{"compound": "CoPS", "space_group": "Pca21, No. 29", "method": "PBEsol, on the structure from r²SCAN+rVV10, of the electrons alone", "PBEsol refractive index": 4.520, "PBEsol birefringence": 0.009}